Calculated properties

[RPBE//rev-vdW-DF2] MoCp(CO)2(NO) adsorbed on Mo(321) precovered with 10.8 O per nm², A = 1.67 nm² (remark: the same calculation in rev-vdW-DF2 missed its lab check on clean surfaces): energy of adsorption (negative = exothermic) = 0.01 eV
[HSE06-D3//r2SCAN+rVV10] PH₃ adsorption on Si(100)-2×1 with a single Br on each atom of every dimer, molecular adsorbate, areal density 0.85 nm⁻² (remark: not checked against measurements): adsorption energy, defined as E(adsorbate/surface) − E(surface) − E(free adsorbate) = -0.21 eV
[optB88-vdW//rev-vdW-DF2] CH3CH2CH3 adsorbed on Al-terminated NiAl(100) (remark: the same calculation in rev-vdW-DF2 missed its lab check): energy of adsorption (negative = exothermic) = -0.33 eV, formation energy referenced to gas-phase CH₄ and H₂ = 1.00 eV
[RPBE//rev-vdW-DF2] (CH₃)₂NNH₂/Ru(0001) precovered with cod at a density of 1.3 nm⁻², 1.59 nm² cell, cod: 1,5-cyclooctadiene (remark: the same calculation in rev-vdW-DF2 missed its lab check on clean surfaces): energy of adsorption (negative = exothermic) = -0.05 eV
[optB88-vdW//rev-vdW-DF2] HCHO on Rh(111) in the presence of preadsorbed acac (1.9 ligands/nm²), 1.57 nm² cell, acac: acetylacetonate (remark: the same calculation in rev-vdW-DF2 missed its lab check on clean surfaces): energy of adsorption (negative = exothermic) = -1.15 eV
[HSE06-D3//r2SCAN+rVV10] BF₃/GaN(0001) with NH₂ and NH₃ on the top-layer Ga atoms in a 3:1 ratio, molecular adsorbate, areal density 0.95 nm⁻² (remark: not checked against measurements; the slab has an unscreened polarization field): adsorption energy, defined as E(adsorbate/surface) − E(surface) − E(free adsorbate) = -1.15 eV